Q: What does DFT-PBEsol give for InTlF₆ (R-3, No. 148)?
A: The shear modulus (VRH average) is 16.30 GPa, the Hill-averaged Young's modulus is 38.44 GPa, the second-order elastic constant C11 is 34.04 GPa, the second-order elastic constant C12 is 0.01 GPa and the second-order elastic constant C13 is 22.14 GPa.

Q: What does MACE-MPA-0+D3(BJ) (machine-learned potential) give for Ag2HgGeS2Se2 (Fmm2)?
A: The shear modulus (VRH average) is 8.53 GPa, the Hill-averaged Young's modulus is 24.29 GPa, the Poisson's ratio (Hill) is 0.425, the v_L (polycrystal) is 3.296 km s⁻¹, the isotropic aggregate V_S is 1.193 km s⁻¹ and the Debye temperature from elastic constants is 138.7 K.

Q: What does PET-OMat-S (machine-learned potential) give for Ir₂Co₃ (I4/mmm, No. 139)?
A: The shear modulus (VRH average) is 135.6 GPa, the Hill-averaged Young's modulus is 338.3 GPa, the second-order elastic constant C11 is 429.2 GPa, the second-order elastic constant C12 is 100.3 GPa, the second-order elastic constant C13 is 167.1 GPa and the second-order elastic constant C33 is 292.4 GPa.

Q: What does rVV10 give for C5H8BrIN2OSe (P-1)?
A: The shear modulus (VRH average) is 5.61 GPa, the Hill-averaged Young's modulus is 14.92 GPa and the Poisson's ratio (Hill) is 0.330.

Task: estimate the SevenNet-l3i5 (machine-learned potential) result for MgWMn₂B₄ (Pmmm, No. 47).
Answer: shear modulus (VRH average) 90.98 GPa, Hill-averaged Young's modulus 234.4 GPa, Poisson's ratio (Hill) 0.288, v_L (polycrystal) 6.294 km s⁻¹, isotropic aggregate V_S 3.433 km s⁻¹ and Debye temperature from elastic constants 534.3 K

Q: What does vdW-DF give for CaH₂S₂ (P-3m1, No. 164) (keeping the SrH₂S₂ lattice)?
A: The shear modulus (VRH average) is 8.28 GPa, the Hill-averaged Young's modulus is 20.37 GPa, the second-order elastic constant C11 is 31.08 GPa, the second-order elastic constant C12 is 12.66 GPa and the second-order elastic constant C13 is 5.10 GPa.

Task: estimate the MACE-MPA-0 (machine-learned potential) result for Sc5Tl3 (P4/mmm) (remark: doubtful: it relaxed to a cell whose proportions differ from the given one's by over 8%).
Answer: shear modulus (VRH average) 24.42 GPa, Hill-averaged Young's modulus 64.54 GPa, second-order elastic constant C11 95.58 GPa, second-order elastic constant C12 39.37 GPa, second-order elastic constant C13 55.27 GPa and second-order elastic constant C33 61.16 GPa

Q: What does PET-OMat-S (machine-learned potential) give for Y₂S₂Te (P-3m1, No. 164)?
A: The shear modulus (VRH average) is 21.75 GPa, the Hill-averaged Young's modulus is 58.10 GPa, the second-order elastic constant C11 is 84.95 GPa, the second-order elastic constant C12 is 51.91 GPa, the second-order elastic constant C13 is 43.19 GPa and the second-order elastic constant C33 is 84.32 GPa.

Q: What does PET-MAD-S 1.6 (machine-learned potential) give for Sr₄RhAg₃ (R-3m, No. 166)?
A: The shear modulus (VRH average) is 16.27 GPa, the Hill-averaged Young's modulus is 42.92 GPa, the second-order elastic constant C11 is 58.99 GPa, the second-order elastic constant C12 is 29.83 GPa, the second-order elastic constant C13 is 27.92 GPa and the second-order elastic constant C33 is 66.63 GPa.

Task: estimate the EAM (force field) result for PtCoAl (C2/m, No. 12).
Answer: shear modulus (VRH average) 57.44 GPa, Hill-averaged Young's modulus 156.3 GPa, Poisson's ratio (Hill) 0.361, v_L (polycrystal) 4.827 km s⁻¹, isotropic aggregate V_S 2.253 km s⁻¹ and Debye temperature from elastic constants 315.3 K

Q: What does PET-OMat-S (machine-learned potential) give for MoRu₁₂ (Im-3, No. 204)?
A: The shear modulus (VRH average) is 72.41 GPa, the Hill-averaged Young's modulus is 199.3 GPa, the second-order elastic constant C11 is 437.4 GPa, the second-order elastic constant C12 is 184.5 GPa, the second-order elastic constant C44 is 48.96 GPa and the Poisson's ratio (Hill) is 0.376.

Q: What does MACE-MPA-0 (machine-learned potential) give for Fe₄CoGe₂ (R-3m, No. 166)?
A: The shear modulus (VRH average) is 63.24 GPa, the Hill-averaged Young's modulus is 165.9 GPa, the second-order elastic constant C11 is 271.9 GPa, the second-order elastic constant C12 is 133.9 GPa, the second-order elastic constant C13 is 71.27 GPa and the second-order elastic constant C33 is 239.8 GPa.